Simulation summary

According to r2SCAN+rVV10, PdMo(NH3)4O4 (I41/amd) has an average Bader volume of Pd of 21.4 Å³, an average Bader volume of Mo of 11.8 Å³, an average Bader volume of O of 19.7 Å³, an average Bader volume of N of 15.2 Å³ and an average Bader volume of H of 3.0 Å³.
At the r²SCAN level, Co3Ge7 (Im-3m) shows an average Bader volume of Co of 12.0 Å³ and an average Bader volume of Ge of 15.4 Å³.
At the r²SCAN level, AlGeF5 (Immm) shows an average Bader volume of Al of 3.0 Å³, an average Bader volume of Ge of 14.5 Å³ and an average Bader volume of F of 15.1 Å³.
According to r2SCAN+rVV10, Sc6Bi3Sb2Te (C2/m) has an average Bader volume of Sc of 12.5 Å³, an average Bader volume of Bi of 39.9 Å³, an average Bader volume of Sb of 39.1 Å³ and an average Bader volume of Te of 38.5 Å³.
At the r²SCAN level, Fe3Y (P63/mmc) shows an average Bader volume of Y of 15.2 Å³ and an average Bader volume of Fe of 16.0 Å³.
At the r²SCAN level, IrCaGe3 (I4mm) shows an average Bader volume of Ca of 14.1 Å³, an average Bader volume of Ir of 25.0 Å³ and an average Bader volume of Ge of 19.5 Å³.
According to r²SCAN, HfCr2Tl3Se6 (C2/m) has an average Bader volume of Tl of 30.1 Å³, an average Bader volume of Cr of 11.1 Å³, an average Bader volume of Hf of 13.3 Å³ and an average Bader volume of Se of 28.6 Å³.
At the r²SCAN level, CrNa2Sb2S6 (C2/m) shows an average Bader volume of Na of 9.6 Å³, an average Bader volume of Cr of 9.8 Å³, an average Bader volume of Sb of 18.7 Å³ and an average Bader volume of S of 29.8 Å³.
According to r²SCAN, AuSb (Fm-3m) has an average Bader volume of Au of 23.8 Å³ and an average Bader volume of Sb of 22.5 Å³.
According to r2SCAN+rVV10, C7H4Cl2O (P21/c) has an average Bader volume of C of 9.5 Å³, an average Bader volume of H of 5.9 Å³, an average Bader volume of O of 16.9 Å³ and an average Bader volume of Cl of 28.0 Å³.
At the r²SCAN level, ZnNi4Ca (P-6m2) shows an average Bader volume of Ca of 12.5 Å³, an average Bader volume of Ni of 14.4 Å³ and an average Bader volume of Zn of 13.2 Å³.
According to r²SCAN, Al3Ta5B (P63/mcm) has an average Bader volume of Ta of 17.2 Å³, an average Bader volume of Al of 14.2 Å³ and an average Bader volume of B of 11.9 Å³.
According to r²SCAN, Li2Ag2Al (C2/m) has an average Bader volume of Li of 3.6 Å³, an average Bader volume of Ag of 27.4 Å³ and an average Bader volume of Al of 16.4 Å³.
At the r2SCAN+U level, MnYbO4 (I41/amd) shows an average Bader volume of Yb of 11.7 Å³, an average Bader volume of Mn of 7.6 Å³ and an average Bader volume of O of 14.1 Å³.
According to r²SCAN, K3IF8 (I4/mmm) has an average Bader volume of K of 18.9 Å³, an average Bader volume of I of 11.8 Å³ and an average Bader volume of F of 15.2 Å³.
At the r²SCAN level, LiPrS2O8 (P21/c) shows an average Bader volume of Li of 3.3 Å³, an average Bader volume of Pr of 16.6 Å³, an average Bader volume of S of 3.4 Å³ and an average Bader volume of O of 16.0 Å³.